Relaxed structures from a DFT study of a vacancy of Zn next to interstitial H in ZnTe (F-43m)

They can include metastable forms, forms that only their symmetry keeps from distorting, and reference structures, such as a clean host or a free molecule. Many lattices were held, and may come from another functional. Learned potentials proposed many of the starting structures, and made any amorphous part.

A supercell with the defect (1 H, 32 Te and 31 Zn atoms, charge -1), relaxed in r2SCAN:
64
Lattice="0 0 12.2279 0 12.2279 0 -12.2279 0 0" pbc="T T T"
Zn -9.239 9.114 0.066
H -0.782 5.447 0.668
Te -10.67 1.532 1.498
Te -4.598 1.515 1.527
Te -7.667 4.596 1.518
Te -10.796 7.561 1.454
Te -4.586 7.669 1.5
Te -7.651 10.69 1.524
Te -1.52 10.68 1.527
Te -1.676 4.449 1.665
Zn -9.169 0.004 3.049
Zn -6.135 3.086 3.028
Zn -9.204 6.224 2.994
Zn -12.136 9.149 2.999
Zn -3.039 12.218 3.035
Zn -12.131 3.012 3.103
Zn -3.127 6.209 3.117
Zn -6.115 9.183 3.052
Te -7.632 1.536 4.578
Te -1.517 1.523 4.592
Te -10.67 4.617 4.583
Te -4.598 4.587 4.6
Te -7.63 7.649 4.592
Te -1.501 7.667 4.584
Te -10.688 10.706 4.592
Te -4.573 10.706 4.585
Zn -6.116 0.005 6.11
Zn -9.169 3.066 6.11
Zn -3.039 3.079 6.124
Zn -6.128 6.128 6.134
Zn -0.005 6.117 6.129
Zn -9.179 9.165 6.122
Zn -3.051 9.176 6.119
Zn -12.222 12.214 6.129
Te -10.688 1.523 7.636
Te -4.573 1.529 7.637
Te -4.576 7.641 7.65
Te -7.636 10.697 7.645
Te -7.651 4.59 7.652
Te -1.52 4.588 7.662
Te -10.698 7.638 7.661
Te -1.513 10.681 7.662
Zn -12.136 3.115 9.193
Zn -6.115 3.063 9.16
Zn -9.239 6.048 9.228
Zn -2.983 6.213 9.215
Zn -0.063 9.1 9.243
Zn -6.121 9.162 9.18
Zn -9.18 12.221 9.177
Zn -3.051 12.223 9.166
Te -7.63 1.522 10.693
Te -1.501 1.53 10.675
Te -4.586 4.615 10.673
Te -7.665 7.642 10.701
Te -10.698 10.682 10.704
Te -4.576 10.692 10.701
Te -10.796 4.661 10.781
Te -1.416 7.524 10.819
Zn -3.127 2.998 12.133
Zn -9.205 3.12 12.119
Zn -2.983 9.127 12.13
Zn -6.138 6.119 12.223
Zn -6.128 12.208 12.214
Zn -0.005 12.214 12.226

A supercell with the defect (1 H, 32 Te and 31 Zn atoms, charge -1), relaxed in HSE06:
64
Lattice="0 0 12.2279 0 12.2279 0 -12.2279 0 0" pbc="T T T"
Zn -0.005 12.213 -0.001
Zn -9.24 9.109 0.065
H -0.776 5.45 0.665
Te -10.806 7.551 1.442
Te -10.67 1.532 1.496
Te -4.598 1.516 1.527
Te -7.669 4.596 1.519
Te -4.586 7.669 1.499
Te -7.653 10.688 1.523
Te -1.521 10.679 1.526
Te -1.671 4.454 1.66
Zn -9.169 0.004 3.049
Zn -6.136 3.086 3.029
Zn -9.208 6.225 2.991
Zn -12.134 9.144 2.995
Zn -3.036 12.218 3.035
Zn -12.128 3.013 3.101
Zn -3.125 6.209 3.116
Zn -6.114 9.183 3.051
Te -7.633 1.536 4.578
Te -1.517 1.525 4.589
Te -10.67 4.619 4.583
Te -4.598 4.588 4.599
Te -7.632 7.65 4.59
Te -1.501 7.668 4.584
Te -10.69 10.705 4.589
Te -4.573 10.707 4.584
Zn -6.115 0.004 6.111
Zn -9.169 3.066 6.111
Zn -3.037 3.08 6.124
Zn -6.13 6.128 6.136
Zn -0.005 6.116 6.13
Zn -9.18 9.164 6.122
Zn -3.05 9.177 6.12
Zn -12.222 12.213 6.129
Te -10.69 1.525 7.637
Te -4.572 1.53 7.636
Te -4.576 7.642 7.65
Te -7.637 10.698 7.645
Te -7.653 4.592 7.654
Te -1.521 4.589 7.663
Te -10.698 7.638 7.66
Te -1.512 10.679 7.663
Zn -12.134 3.119 9.199
Zn -6.114 3.064 9.159
Zn -9.24 6.049 9.233
Zn -2.98 6.214 9.218
Zn -0.061 9.096 9.246
Zn -6.121 9.161 9.181
Zn -9.18 12.22 9.178
Zn -3.05 12.222 9.166
Te -7.632 1.525 10.692
Te -1.501 1.531 10.674
Te -4.586 4.616 10.673
Te -7.664 7.642 10.701
Te -10.698 10.682 10.704
Te -4.576 10.693 10.7
Te -10.806 4.673 10.792
Te -1.408 7.516 10.827
Zn -3.125 2.998 12.133
Zn -9.207 3.123 12.118
Zn -2.98 9.124 12.128
Zn -6.138 6.117 12.225
Zn -6.13 12.207 12.215

A supercell with the defect (1 H, 32 Te and 31 Zn atoms, charge -1), relaxed in PBEsol:
64
Lattice="0 0 12.2279 0 12.2279 0 -12.2279 0 0" pbc="T T T"
Zn -0.008 12.213 -0.001
Zn -9.234 9.115 0.067
H -0.854 5.505 0.609
Te -10.802 7.558 1.443
Te -10.668 1.532 1.493
Te -4.603 1.509 1.529
Te -7.673 4.597 1.518
Te -4.588 7.667 1.501
Te -7.651 10.69 1.525
Te -1.518 10.676 1.529
Te -1.685 4.455 1.66
Zn -9.17 0.007 3.049
Zn -6.138 3.087 3.027
Zn -9.206 6.229 2.994
Zn -12.132 9.146 3.002
Zn -3.036 12.218 3.035
Zn -12.127 3.022 3.092
Zn -3.133 6.2 3.119
Zn -6.112 9.186 3.053
Te -7.631 1.535 4.579
Te -1.514 1.529 4.585
Te -10.668 4.621 4.582
Te -4.603 4.585 4.605
Te -7.629 7.652 4.592
Te -1.501 7.665 4.583
Te -10.687 10.706 4.592
Te -4.568 10.705 4.588
Zn -6.114 0.004 6.111
Zn -9.17 3.066 6.108
Zn -3.036 3.08 6.124
Zn -6.129 6.131 6.138
Zn -0.008 6.115 6.129
Zn -9.178 9.166 6.124
Zn -3.048 9.174 6.123
Zn -12.222 12.216 6.127
Te -10.687 1.522 7.637
Te -4.568 1.526 7.637
Te -7.633 10.695 7.648
Te -7.651 4.589 7.652
Te -1.518 4.586 7.667
Te -10.696 7.635 7.661
Te -4.57 7.638 7.656
Te -1.508 10.677 7.666
Zn -12.132 3.113 9.197
Zn -6.112 3.061 9.156
Zn -9.234 6.047 9.227
Zn -2.979 6.207 9.223
Zn -0.053 9.097 9.245
Zn -6.117 9.159 9.183
Zn -9.178 12.219 9.177
Zn -3.047 12.22 9.169
Te -7.629 1.522 10.691
Te -1.501 1.531 10.677
Te -4.587 4.613 10.675
Te -7.665 7.641 10.702
Te -10.696 10.681 10.707
Te -4.57 10.686 10.705
Te -10.802 4.671 10.784
Te -1.398 7.508 10.834
Zn -3.133 2.995 12.142
Zn -9.206 3.12 12.113
Zn -2.979 9.12 12.136
Zn -6.14 6.117 12.225
Zn -6.129 12.204 12.212

A supercell with the defect (1 H, 32 Te and 31 Zn atoms, charge -1), relaxed in RPBE:
64
Lattice="0 0 12.2279 0 12.2279 0 -12.2279 0 0" pbc="T T T"
Zn -0.009 12.214 -0.001
Zn -9.254 9.095 0.073
H -0.856 5.505 0.609
Te -10.843 7.513 1.408
Te -10.661 1.535 1.485
Te -4.603 1.509 1.526
Te -7.674 4.597 1.518
Te -4.583 7.674 1.492
Te -7.663 10.678 1.523
Te -1.518 10.675 1.529
Te -1.678 4.461 1.654
Zn -9.17 0.008 3.048
Zn -6.134 3.09 3.025
Zn -9.21 6.241 2.979
Zn -12.122 9.136 2.986
Zn -3.033 12.224 3.033
Zn -12.113 3.029 3.086
Zn -3.131 6.21 3.117
Zn -6.107 9.188 3.051
Te -7.63 1.537 4.578
Te -1.508 1.535 4.58
Te -10.661 4.63 4.58
Te -4.603 4.589 4.605
Te -7.629 7.652 4.588
Te -1.495 7.671 4.58
Te -10.69 10.703 4.587
Te -4.566 10.709 4.587
Zn -6.115 0.005 6.11
Zn -9.17 3.067 6.107
Zn -3.033 3.082 6.119
Zn -6.135 6.128 6.146
Zn -0.009 6.115 6.129
Zn -9.178 9.166 6.122
Zn -3.047 9.174 6.121
Zn -0.001 12.212 6.13
Te -10.69 1.527 7.64
Te -4.566 1.528 7.634
Te -7.632 10.696 7.647
Te -7.664 4.592 7.665
Te -1.518 4.586 7.668
Te -10.695 7.636 7.662
Te -4.564 7.635 7.66
Te -1.506 10.667 7.675
Zn -12.122 3.129 9.206
Zn -6.108 3.064 9.154
Zn -9.254 6.042 9.247
Zn -2.958 6.22 9.232
Zn -6.116 9.159 9.183
Zn -9.178 12.22 9.177
Zn -3.047 12.222 9.168
Zn -0.056 9.082 9.26
Te -7.629 1.527 10.691
Te -1.495 1.534 10.672
Te -4.583 4.622 10.669
Te -7.669 7.642 10.7
Te -10.695 10.68 10.707
Te -4.564 10.682 10.707
Te -10.843 4.706 10.829
Te -1.356 7.47 10.873
Zn -3.131 2.997 12.132
Zn -9.21 3.135 12.101
Zn -2.958 9.11 12.123
Zn -6.14 6.117 12.225
Zn -6.135 12.196 12.214
